- individual titanium atom adsorbed on the (110) surface of copper under an equibiaxial compressive strain of 3%: r2SCAN+rVV10 (remark: the adatom is metastable, as it's lower once it enters or rearranges the surface) energy change on exchange with a surface atom -0.150 eV
- zinc-blende SiC, silicon vacancy defect adjacent to a carbon-on-silicon antisite defect, 3C polytype, charge -1, spin 3/2, about Cs symmetry, nucleus: Si with 4 C at 1.87 to 1.91 Å, 1.89 Å from the atom with the most spin, mean of 2 alike: DD-PBE0 on HSE06 geometries net spin on the atom (in its Voronoi cell) 0.009 electrons
- the aqueous cleavage of the Si-Sb bond of SiH2(OH)-SbH2 (a cluster model of antimony-doped silicon) by NH2O⁻, 3 further explicit waters, etchant at 1 mol/L, associative path: ωB97M-V/C-PCM//B3LYP-D4 (remark: this method missed its lab check) Gibbs energy of the reactant complex relative to the separated reactants (25 °C) -29.9 kJ/mol, Gibbs energy of the first transition state relative to the separated reactants (Si-O forms, 25 °C) 7.2 kJ/mol, Gibbs energy of the first intermediate relative to the separated reactants (adduct, 25 °C) -45.9 kJ/mol, Gibbs energy of the second transition state relative to the separated reactants (Si-Sb breaks, 25 °C) -38.0 kJ/mol, Gibbs energy of the second intermediate relative to the separated reactants (with the bond broken and a new group on the center, 25 °C) -72.7 kJ/mol, Gibbs energy of the third transition state relative to the separated reactants (H transfer, 25 °C) -33.3 kJ/mol
- gas-phase oxidative addition NbHCp2 + NH3 → NbH2(NH2)Cp2: transition-state theory with Eckart tunneling on ωB97M-V//ωB97X-D3(BJ) (remark: this method missed its lab check on rates; needs a change of spin, so may be far slower; another path, which needs no crossing of spins, may set the rate; may be far slower at low pressure) log10 of the rate constant in cm³ molecule⁻¹ s⁻¹ (100 °C, singlet path, high-pressure limit) -22.4, log10 of the rate constant in cm³ molecule⁻¹ s⁻¹ (200 °C, singlet path, high-pressure limit) -20.7, log10 of the rate constant in cm³ molecule⁻¹ s⁻¹ (300 °C, singlet path, high-pressure limit) -19.5, log10 of the rate constant in cm³ molecule⁻¹ s⁻¹ (400 °C, singlet path, high-pressure limit) -18.6
- Si2H6 decomposition (Si2H6* → 2 SiH3*) on Co/Si-terminated CoSi(100) predosed with 3.4 CO per nm², lateral cell area: 1.17 nm²: rev-vdW-DF2 (remark: this method missed its lab check on clean surfaces' barriers; it may split as it lands) activation barrier from the adsorbed reactant 0.53 eV
- AlTa2C (P6_3/mmc, #194), osmium interstitial: optB86b-vdW on r2SCAN geometries (remark: not checked against measurements) solution energy (against bulk Os) 1.69 eV
- bare cubic TaN(100), distorted, C atom (bonded to 2 H and 2 C; 2.7 Å above the adsorbate-free surface's top heavy atom) of intact adsorbed Ru(EtCp)2, coverage 0.65 per nm²: RPBE ΔSCF on r2SCAN+rVV10 geometries (remark: not checked against measurements; the thin slab distorts; the surface is metastable, as it has a lower form; a lower magnetic state wasn't used; partly dissociated, with a bond stretched by over 18%; the slab is probably too thin, so it may be 0.4 eV off; a bond of the surface opens) core-level C 1s binding-energy shift (relative to C bonded to 2 H and 2 C in gaseous Ru(EtCp)2, after adding the adsorbate-free surface's work function) -1.62 eV
- theta-Al2O3 (C2/m, #12), magnesium dopant on an aluminum site adjacent to a magnesium dopant on an aluminum site, charge +1, spin 3/2, on the Al site with 4 O at a mean 1.77 Å and the Al site with 6 O at a mean 1.93 Å, about C1 symmetry, nucleus: O with 3 Al at 1.79 to 1.97 Å, 4.74 Å from the atom with the most spin: HSE06 isotropic ¹⁷O hyperfine coupling a -18.6 MHz, axial ¹⁷O hyperfine coupling b (A∥ = a + 2b) -16.6 MHz, quadrupole coupling eQVzz/h of ¹⁷O -2.29 MHz, field-gradient asymmetry η 0.32, net spin on the atom (in its Voronoi cell) 0.293 electrons, net s spin on the atom (in its PAW sphere) 0.009 electrons
- clean Co(0001), ordered monolayer of the amine C10H6F17N (R-NH2 → RNH2*, R = 1H,1H,2H,2H-perfluorodecyl), 2.72 × 10¹⁴ molecules/cm², 1 per cell: r2SCAN+rVV10 on rev-vdW-DF2 geometries (remark: not checked against measurements; uncertain by about 0.2 μB) change in the ferromagnetic slab's spin moment on coating 0.0 μB per molecule
- monoclinic ZrO2 (P2_1/c, #14), hafnium dopant on a zirconium site adjacent to a fluorine dopant on an oxygen site, charge 0, spin 1/2, on the O site with 3 Zr at a mean 2.09 Å, about C1 symmetry, nucleus: O with 4 Zr at 2.16 to 2.26 Å, 4.0 Å from the atom with the most spin: PBEsol on HSE06 geometries isotropic ¹⁷O hyperfine coupling a 0.29 MHz, axial ¹⁷O hyperfine coupling b (A∥ = a + 2b) -2.45 MHz, quadrupole coupling eQVzz/h of ¹⁷O -0.54 MHz, net spin on the atom (in its Voronoi cell) 0.027 electrons
- monoclinic HfO2, oxygen divacancy, on O bonded to 3 Hf at 2.08 Å on average and O bonded to 3 Hf at 2.08 Å on average, magnetization 1 μB per cell at charge +3 and 0 μB per cell at charge +2: r2SCAN (remark: the pair isn't bound at some charges) mass-weighted displacement ΔQ between the charge states (+3/+2) 3.47 amu^½ Å, largest displacement of an atom between the charge states (+3/+2) 0.21 Å
- N impurity replacing O at the 180° DW on (010) in the polar o-phase (Pca2_1) of HfO2, with the tetragonal pattern kept and the polar layers in register, at -2% biaxial strain across the polar axis, charge -1, defect at (0.25, 0.75, 0.25) of the non-polar parent's cell, 3-fold O site, one defect per 52 Å² of wall: HSE06 on r2SCAN+rVV10 geometries (remark: not checked against measurements; the wall slides freely from some places; the wall is held partway through a step, so it depends on the defects' spacing; uncorrected for its images' field, which can attract the wall) binding energy to the wall (positive if they attract) 0.404 eV
- the gas-phase ligand exchange MoO2F2 + SiCl4 → MoO2ClF + SiCl3F: ωB97M-V//ωB97X-D3(BJ) (remark: not checked against measurements) activation enthalpy at 298 K (from separated reactants, singlet path) 61.0 kJ/mol
- H-terminated Si(100)-(2×1) (one H per dimer atom), band of the bend of CH bonded to two C (mixed with the C-C stretch of CH bonded to two C; the 2nd highest in wavenumber of 9 such; one mode per cell) at the reacting site after the step Si-H* + SiPh(OMe)3 → Si-SiPh(OMe)2* + MeOH, A_cell = 1.2 nm²: PBEsol (remark: the product may have lower forms) harmonic wavenumber 1414 cm-1
- amorphous GaZnO_x (Ga/Zn = 2/1), O atom (bonded to 2 Ga and 1 Zn at 1.84 to 1.94 Å) (the 2nd highest in coupling of 3 such), defect-free, melt-quenched sample 5: HSE06 on r2SCAN geometries (remark: such values missed their lab check; a learned potential made the glass) quadrupole coupling C_Q of ¹⁷O 4.89 MHz
- gas-phase oxidative addition TaHCp2 + CH4 → TaH2(CH3)Cp2: r2SCAN-D4//ωB97X-D3(BJ) (remark: the same calculation in ωB97M-V missed its lab check on activation energies; strong spin-orbit coupling is left out) activation enthalpy at 298 K (from separated reactants, singlet path) 26.9 kJ/mol
- cubic Y2O3 (Ia-3), Cu on Y's site, charge 0, spin 1, on the Y site with 6 O at a mean 2.28 Å, about S6 symmetry, nucleus: Y with 6 O at 2.24 to 2.33 Å, 3.97 Å from the atom with the most spin, mean of 6 alike: PBEsol on HSE06 geometries net spin on the atom (in its Voronoi cell) 0.004 electrons
- interstitial O in the near-interface region of the HfO2/GaN(0001) system, 0.3 Å into the GaN from interface 1, the Ga face, (0001), of GaN against HfO2, bonded to 1 Ga + 1 N at charge 0, bonded to 1 Ga + 2 Hf at charge -2: HSE06 (remark: one site in one model) net spin moment (charge state 0) 0.00 μB, length of the O atom's shortest bond, to N (charge state 0) 1.465 Å, intrinsic atomic orbital (IAO) charge of the O atom (charge state 0) -0.52 e
- rutile GeO2 (P4_2/mnm, #136), vacant O lattice site, uncharged defects at 1E20/cm3, mean over crystal directions: PBEsol (partly with r2SCAN force constants) + T-matrix and Boltzmann transport (remark: the same calculation in r2SCAN missed its lab check; a lower structure may have been missed; this charge state may not be the stable one) reduction of the lattice thermal conductivity at 300 K 32 %, added thermal resistivity at 300 K 10 m K/kW
- Mo (Im-3m, #229), atomic S adsorbate on the (110)-oriented surface, (5 4 -1) vicinal without reconstruction, 11.5 Å wide terraces separated by steps running along [1-11], step-bound S with bonds to 2 edge Mo and 1 terrace Mo, S–S spacing 8.1 Å along the step: PBEsol height above the unrelaxed step edge 1.60 Å, offset from the unrelaxed step edge towards the lower terrace -0.90 Å, shortest S-Mo distance 2.41 Å
- clean GaN(10-10) with one Mg atom substituted at the nearest same-type surface site not bonded to the reaction site, reaction NH3(g) → NH2* + H* (dissociative adsorption; NH2 goes to the Ga atom and H to the N atom) at two bonded surface atoms (bare Ga and bare N), lateral cell area of 1.32 nm²: HSE06-D3(BJ)//r2SCAN+rVV10 (remark: r2SCAN+rVV10 missed its lab check on barriers) transition-state energy (relative to the separated reactants) -0.67 eV, reverse barrier 1.68 eV
- α-cristobalite SiO2(101) with 4.9 single silanols per nm², then modified (OH replaced by Cl: 1.2 per nm²), recoil ejection of Si from the surface, Si sitting 2.77 Å below the top atom, 4-fold coordinated to substrate O, one run after a 30.48 eV kick straight out along the normal, lateral cell area 1.63 nm², 0 K: r2SCAN molecular dynamics magnetic moment within the Si's atomic spheres (at 3.81 fs) 0.00 μB, magnetic moment within the Si's atomic spheres (at 7.98 fs) 0.18 μB, magnetic moment within the Si's atomic spheres (at 11.64 fs) 0.30 μB, magnetic moment within the Si's atomic spheres (at 16.37 fs) 0.11 μB, magnetic moment within the Si's atomic spheres (at 21.75 fs) 0.02 μB, magnetic moment within the Si's atomic spheres (at 27.96 fs) 0.06 μB
- O_i near the a-La2O3/a-SiO2 interface, interface 1, depth 5.3 Å into a-La2O3, CN(La) = 3 and CN(O) = 1 for charge +2, CN(La) = 4 for charge -2: r2SCAN (remark: one site in one model; a metastable level in HSE06; the same calculation in HSE06 missed its lab check) transition level above valence band of amorphous La2O3 (+2/+1) 1.09 eV, transition level above valence band of amorphous La2O3 (+1/0) 0.14 eV
- clean W(110), surface W atom (bonded to 10 W, and to Si and Cl of the adsorbate; 0.1 Å above the adsorbate-free surface's top heavy atom) beside reacted SiH3Cl (split into SiH3 (on W) and Cl (on W)), surface concentration Γ = 0.88 nm⁻²: PBEsol ΔSCF on r2SCAN+rVV10 geometries (remark: its lab check passed, but had no case like this; other products may be lower) core-level W 4f7/2 binding energy (from the Fermi level, calibrated to one measured line) 31.24 eV, core-level W 4f7/2 binding-energy shift (relative to the substrate's own line) -0.15 eV
- Si–O bond cleavage by H3PO4 in the low-k organosilicate cluster model Si(OSiH3)2(CH3)-OSiH3 in aqueous solution, 1 M etchant, 3 more waters treated explicitly, associative channel: r2SCAN-D4/SMD//B3LYP-D4 (remark: this method missed its lab check; the change with temperature is unreliable) log10 of the Eyring rate per bond in s⁻¹ (80 °C, 1 mol/L of etchant) -1.3, log10 of the Eyring rate per bond in s⁻¹ (160 °C, 1 mol/L of etchant) -0.7
- solid Ba(C14H23)2(thf) (C14H23 has SMILES CC(C)c1cc(C(C)C)c(C(C)C)[cH-]1), molecular crystal, SG C2/c, 2 f.u./primitive cell, hypothetical packing modeled on the Sr analog: PBE0-D4//rev-vdW-DF2 (remark: the same calculation in rev-vdW-DF2 missed its lab check on differences between like compounds) sublimation enthalpy at 298 K 152.3 kJ/mol
- Zr (P6_3/mmc, #194), under (0001)[2-1-10] shear, all other stress components relaxed: PBEsol (remark: not checked against measurements) engineering shear strain at the peak stress 15.2 %
- decomposition of surface-bound H2 to 2 surface-bound hydrogen atoms on Rh(211) already carrying 7.5 O per nm², lateral cell area: 1.07 nm²: harmonic transition-state theory on optB88-vdW//rev-vdW-DF2 (remark: the same calculation in rev-vdW-DF2 missed its lab check on clean surfaces' barriers; any barrier to entering the layer is left out) log10 of the reaction probability per collision from the gas (300 °C, if the layer doesn't block it) -0.4
- Mo5Si3 (I4/mcm, #140), W5Si3 structure, sheared on the (110) plane in the [001] direction, all other stresses zero: r2SCAN true shear stress (at 1.4% shear strain) 1.61 GPa, true shear stress (at 3.5% shear strain) 3.99 GPa, true shear stress (at 7% shear strain) 7.75 GPa, true shear stress (at 10.5% shear strain) 11.1 GPa, true shear stress (at 14% shear strain) 14.0 GPa, true shear stress (at 17.5% shear strain) 16.3 GPa
- O-vacancy–2H complex near the interface of an amorphous Al2O3 overlayer on monolayer WSe2, in the amorphous Al2O3, 1.7 Å away from interface 1: HISS (remark: one site in one model; one charge is only metastable; the passivant doesn't stay bonded at the defect; a nearby site is lower; a lower state of another sort isn't counted; includes a wider rearrangement of the stack; an unsure charge correction; the same calculation in HSE06 missed its lab check) transition level above valence band of monolayer WSe2 (+4/+2) -0.16 eV
- a-InGaZnO (In:Ga:Zn = 1:3:2), Zn atom (bonded to 3 O; 3.34 Å from the defect) at an O vacancy (charge +2; the missing O was bonded to 2 In, 1 Ga and 1 Zn; nearest metals Zn at 2.2 Å, In at 2.3 Å, In at 2.3 Å, Ga at 2.9 Å and Ga at 3.2 Å): LAK on r2SCAN geometries (remark: such values missed their lab check; a learned potential made the glass) quadrupole coupling C_Q of ⁶⁷Zn 46.6 MHz
- interstitial O in the Pt(111) subsurface, weakest-bound O at 14.8 atoms/nm² (7/cell), most stable site at 2.15–4.3 Å depth, others still adsorbed: rev-vdW-DF2 (remark: metastable, as a structure with a displaced host atom lies lower) height of O above the clean surface's top atoms -3.78 Å, distance from O to the nearest Pt 2.01 Å, distance from O to the nearest other O of the layer 5.42 Å, Bader charge of O -0.74 e